Within r2SCAN, BaAlGeH [P3m1] is found to have a formation energy of -0.64 eV per atom.
Experiment gives W2C (P-3m1) a density of 17.2 g/cm³ (Mo2C type, pycnometer). Experiment gives W2C (hexagonal) a cohesive energy of 8.44 eV per atom (atomization energy from thermochemical data at 298 K). Within r2SCAN, α-W2C [P-3m1] is found to have a density of 16.82 g/cm³, a cohesive energy of 7.78 eV/atom and a states at Fermi level of 0.455 per eV per atom.
Within r2SCAN, AlOF [Pnma] is found to have a volume of 10.1 Å³ per atom.
Within PBEsol+DMFT at 600 K with a fixed double counting, paramagnetic, SrLaNi4Pt6 [P6/mmm] (double counting: fixed, kelvin: 600) is found to have a paramagnet's gap by DMFT of 0.0 eV, a mass enhancement by DMFT of 1.4, an electronic heat capacity coefficient γ by DMFT, per formula unit of 34.4 mJ/(mol K²), a paramagnet's largest lasting local moment along one axis by DMFT of 0.2 μB and a largest instantaneous local moment along one axis by DMFT of 1.04 μB.
W3Re4B3 (tungsten rhenium boride) [P63mc] was studied in r2SCAN, where its formation energy equals -0.25 eV per atom.
The (01-11) surface of Pd2Al2Si [P-3m1] was studied in r2SCAN, where its surface energy equals 1.05 J/m².
Within an optimally tuned hybrid with spin-orbit coupling, RbNbTeO6 [Imma] is found to have a calculated band gap of 4.65 eV.
Within r2SCAN, Ba2WMoO6 (barium tungsten molybdenum oxide) [Fm-3m] is found to have a shear modulus of 92 GPa and a Young's modulus of 235 GPa.
As2TeSe2 [Cm] was studied in HSE06+D3, where its calculated least direct gap equals 0.99 eV, its density equals 5.68 g/cm³ and its energy above competing phases equals 69 meV/atom.
Within r2SCAN, CuZnBS3 [C2221] is found to have a calculated band gap of 2.11 eV.
ZrVF6 (zirconium vanadium fluoride) [Fm-3m] was studied in r²SCAN+rVV10, where its calculated least direct gap equals 1.87 eV.
Within r2SCAN, KC2N3 [Amm2] is found to have a density of 1.35 g/cm³ and a cohesive energy of 5.17 eV/atom.
Within r2SCAN, LaNiP (lanthanum nickel phosphide) [P63/mmc] is found to have a volume of 19.1 Å³ per atom.
LaAgBiSb [P4/nmm] was studied in r2SCAN, where its formation energy equals -0.73 eV per atom.
ullmannite-type BiIrTe was studied in HSE06, where its calculated band gap equals 1.02 eV.
Within r2SCAN, K3Al2H9 (potassium aluminum hydride) [P-3m1] is found to have a formation energy of -0.27 eV per atom.
Within r²SCAN+U+rVV10, K2CoCl6 [I4/mmm] is found to have a density of 2.72 g/cm³ and an energy above competing phases of 67 meV/atom.
Within r²SCAN+U, NiMnF5 (nickel manganese fluoride) [Immm] is found to have a magnetic moment of 0.00 μB per atom.
Within r2SCAN, WGaB (tungsten gallium boride) [Cmcm] is found to have a magnetic moment of 0.00 μB per atom.
Within G0W0@HSE06, K2COS2·2H2O [P1] is found to have a least direct gap by G0W0 from HSE06 of 5.96 eV and an excess of the least direct gap over the band gap by G0W0 from HSE06 of 0.15 eV.
Within r2SCAN, LiCa4B3N6 [Im-3m] is found to have a formation energy of -1.34 eV per atom.
CsTlSe [C2/m] was studied in r²SCAN+rVV10, where its density equals 6.23 g/cm³, its energy above competing phases equals -70 meV/atom and its cohesive energy equals 2.89 eV/atom.
Within r2SCAN, LaPd2Si (lanthanum palladium silicide) [Pnma] is found to have a calculated band gap of 0.00 eV.
Within r2SCAN, the Rh-Pd-Hg-Tl compound Rh3PdHg4Tl2 [I4/mcm] is found to have a magnetic moment of 0.00 μB per atom.